Simulation summary

1. MgZrCo<sub>2</sub>Ni<sub>2</sub> in Imm2, periodic 1/1 multilayer: rVV10 electronic density of states near the Fermi level (within about 0.4 eV) 1.024 states/eV per atom, degree of spin polarisation around E<sub>F</sub> -29.42 %, Hill shear modulus 71.89 GPa, Hill Young's modulus E<sub>H</sub> 186.3 GPa, highest Gamma-point phonon wavenumber of the calculated cell 337.7 cm⁻¹, highest spin moment of any atom 0.834 μB
2. Nb<sub>6</sub>TeS in F4<sub>1</sub>32, periodic 2/2 multilayer: PET-OMAD-S (machine-learned potential) formation energy -0.22 eV/atom